First-principles data

Formula, Space group, System, Theory, Remark, Result
Ta3NbO10, Pmm2, +3% uniaxial strain along [001], r2SCAN, -, harmonic mean of the directional hole effective masses 1.855 m0; E_strain 9.902 meV per atom; uniaxial stress (tension positive) 8.257 GPa
GaSe, -, sheet, PBEsol, without LO-TO splitting, highest Γ-point phonon frequency 305 cm-1